Simulation summary

| formula | space group | theory | remark | formation energy per atom [eV/atom] |
|---|---|---|---|---|
| Ti3Co4Ag | R-3m | PET-OMat-S (machine-learned potential) | - | -0.26 |
| HfTa2VC3 | R3m | BEEF-vdW | - | -0.56 |
| LuAu2 | P6/mmm | PET-OMat-S (machine-learned potential) | - | -0.75 |
| BaV2PbO6 | P4/mmm | DFT-r2SCAN | - | -2.57 |
| Ni2CoCuSn4 | P-3m1 | SCAN+rVV10 | doubtful: it includes the strain energy of another functional's geometry | -0.11 |
| LaLiCdAs2 | P3m1 | DFT-PBEsol | - | -0.90 |
| Cu4In3Sn3Sb2 | R3m | DFT-r2SCAN | - | 0.04 |
| Mn3Fe3Pt2Ni2 | P4mm | PET-OMat-S (machine-learned potential) | - | -0.09 |